Computed values

With TASK on r²SCAN geometries, we obtain for c-Ge (Fd-3m) at a substitutional Sb doping level of 2.0×10²⁰ cm⁻³ (atomic fraction 0.463%) (periodic array of neutral dopants, at the undoped r2SCAN lattice, no spin-orbit coupling, conduction band edge taken at L) (remark: not checked against measurements; the band edge that is followed isn't the host's outermost in this method) a calculated undoped band-gap energy Eg0 of 0.785 eV.